compound; system; functional; remark; log10 of the reaction probability per collision from the gas (300 °C, if the layer doesn't block it)
H2O* dissociation to OH* and H* on Ir(111) with 1.9 preadsorbed methylcyclopentadienyl groups per nm²; 1.61 nm² surface supercell; harmonic transition-state theory on r2SCAN+rVV10//rev-vdW-DF2; "the same calculation in rev-vdW-DF2 missed its lab check on clean surfaces' barriers; any barrier to entering the layer is left out"; -3.6
the reaction Ti(N(CH3)2)3(Cp)* → Ti(cyclo[CCHCHCHCH])(N(CH3)2)3* + H* on Si-terminated C54-TiSi2(111) precovered with 13.2 H per nm²; 1.82 nm² cell; harmonic transition-state theory on r2SCAN+rVV10//rev-vdW-DF2; "the same calculation in rev-vdW-DF2 missed its lab check on clean surfaces' barriers; the layer has a lower arrangement that the search missed; the surface itself rearranges; counts from the reactant's rearranged layer; the top may be too high, as its layer is in a higher form than the reactant's; the search may have missed a lower arrangement of the layer; may include a further rebuilding of the surface; may be too fast, as any rise to the separated fragments isn't counted"; -11.1
surface reaction MoO2Br2_ads → MoO2Br_ads + Br_ads on Mo(321) with 10.8 × 10¹⁴ cm⁻² of preadsorbed H; 1.11 nm² surface supercell; harmonic transition-state theory on rev-vdW-DF2; "this method missed its lab check on clean surfaces' barriers; the layer rearranges into a higher form than its reference, and a lower one may exist; may be too fast, as any rise to the separated fragments isn't counted"; 0.0
reaction Rh(cod)(Cp)* → Rh(cyclo[CH2CH2CHCHCH2CHCHCH])(Cp)* + H* on Rh(211) precovered with 1.1 (Cp) per nm²; 1.78 nm² cell, cod: 1,5-cyclooctadiene; harmonic transition-state theory on optB88-vdW//rev-vdW-DF2; "the same calculation in rev-vdW-DF2 missed its lab check on clean surfaces' barriers; may be too fast, as any rise to the separated fragments isn't counted"; 0.0
reaction SiH3Cl* → SiH2Cl* + H* on Si-terminated NiSi2(111) precovered with 7.8 CO per nm²; 1.15 nm² surface supercell; harmonic transition-state theory on r2SCAN+rVV10//rev-vdW-DF2; "the same calculation in rev-vdW-DF2 missed its lab check on clean surfaces' barriers; the layer has a lower arrangement that the search missed; the surface itself rearranges; counts from the reactant's rearranged layer; the layer is metastable"; -8.2
reaction AlH3(N(CH3)3)* → AlH3* + N(CH3)3* on Al/Sc-terminated Al3Sc(111) precovered with 3.4 N(CH3)2 per nm²; 1.16 nm² surface supercell; harmonic transition-state theory on rev-vdW-DF2; "this method missed its lab check on clean surfaces' barriers; the layer rearranges into a higher form than its reference, and a lower one may exist; only an estimate, as no saddle converged; may be too fast, as any rise to the separated fragments isn't counted"; -3.5
dissociation of adsorbed Al(CH3)3 into adsorbed Al(CH3)2 and adsorbed CH3 on Ru(0001) bearing 2.5 acetylacetonate ligands per nm²; 1.59 nm² cell, acac: acetylacetonate; harmonic transition-state theory on r2SCAN+rVV10//rev-vdW-DF2; "the same calculation in rev-vdW-DF2 missed its lab check on clean surfaces' barriers; the barrier may be too low, as DFT didn't follow the whole path; any barrier to entering the layer is left out; the saddle is mainly another motion than the bond's breaking; may be too fast, as any rise to the separated fragments isn't counted"; 0.0
reaction Al(CH3)2Cl* → Al(CH3)Cl* + CH3* on Al-terminated γ-TiAl(110) precovered with 7.3 Br per nm²; 1.37 nm² surface supercell; harmonic transition-state theory on r2SCAN+rVV10//rev-vdW-DF2; "the same calculation in rev-vdW-DF2 missed its lab check on clean surfaces' barriers; the layer has a lower arrangement that the search missed; the barrier may be too high, as the path starts above the reactants' lowest state; the surface itself rearranges; may include a further rebuilding of the surface; any barrier to entering the layer is left out; the slab's lower magnetic state isn't used; may be too fast, as any rise to the separated fragments isn't counted"; -2.5
the reaction RuCp2* → Ru(Cp)* + (Cp)* on Al-terminated RuAl(100) precovered with 16.1 H per nm²; 1.61 nm² cell; harmonic transition-state theory on optB88-vdW//rev-vdW-DF2; "the same calculation in rev-vdW-DF2 missed its lab check on clean surfaces' barriers; any barrier to entering the layer is left out; the saddle is mainly another motion than the bond's breaking; may be too fast, as any rise to the separated fragments isn't counted"; 0.0
AlH(CH3)2* → Al(CH3)2* + H* on I-precovered, Al-terminated Al3Ta(110) (5.7 I/nm²); 1.4 nm² surface supercell; harmonic transition-state theory on RPBE//rev-vdW-DF2; any barrier to entering the layer is left out; -6.6
the reaction CuI* → Cu* + I* on Al-terminated θ-CuAl2(001) precovered with 6.2 C2H5 per nm²; 1.46 nm² cell; harmonic transition-state theory on RPBE//rev-vdW-DF2; "the layer has a lower arrangement that the search missed; the barrier may be too high, as the path starts above the reactants' lowest state; the saddle has no imaginary mode on a rigid slab; the surface itself rearranges"; -0.2
the reaction Co(iPr-dad)2* → Co(iPr-dad)* + iPr-dad* on Co/Si-terminated CoSi(100) precovered with 0.6 iPr-dad per nm²; 1.56 nm² cell, iPr-dad: 1,4-diisopropyl-1,4-diazabutadiene; harmonic transition-state theory on rev-vdW-DF2; "this method missed its lab check on clean surfaces' barriers; close to its periodic image, so may depend on the cell's size; a lower path may have been missed; any barrier to entering the layer is left out; only an estimate, as no saddle converged; may be too fast, as any rise to the separated fragments isn't counted"; -9.6
the reaction Co(CO)3(NO)* → Co(CO)2(NO)* + CO* on Si-terminated CoSi2(111) precovered with 3.6 CO per nm²; 1.12 nm² cell; harmonic transition-state theory on rev-vdW-DF2; "this method missed its lab check on clean surfaces' barriers; any barrier to entering the layer is left out; may be too fast, as any rise to the separated fragments isn't counted"; -5.1
reaction Mo((CH3)3CN)2(N(CH3)2)2* → Mo(CH3C(CH2)(CH3)N)((CH3)3CN)(N(CH3)2)2* + H* on Si-terminated tetragonal MoSi2(112) precovered with 4.8 H per nm²; 1.65 nm² surface supercell; harmonic transition-state theory on RPBE//rev-vdW-DF2; may be too fast, as any rise to the separated fragments isn't counted; -30.9
Al(CH3)2Cl(ad) → Al(CH3)2(ad) + Cl(ad) on Al/Co-terminated CoAl(110) precovered with CH3 at 6.6 × 10¹⁴ cm⁻²; 0.91 nm² surface supercell; harmonic transition-state theory on rev-vdW-DF2; "this method missed its lab check on clean surfaces' barriers; the barrier may be too high, as the path starts above the reactants' lowest state; the saddle has no imaginary mode on a rigid slab; the layer rearranges into a higher form than its reference, and a lower one may exist; any barrier to entering the layer is left out"; -8.9
SiH3N(CH3)2* → SiH2N(CH3)2* + H* on F-precovered, Si-terminated Mo3Si(110) (14.8 F/nm²); 1.35 nm² surface supercell; harmonic transition-state theory on RPBE//rev-vdW-DF2; "the surface itself rearranges; counts from the reactant's rearranged layer; the top may be too high, as its layer is in a higher form than the reactant's; may include a further rebuilding of the surface; any barrier to entering the layer is left out; the saddle is mainly another motion than the bond's breaking; may be too fast, as any rise to the separated fragments isn't counted"; -20.6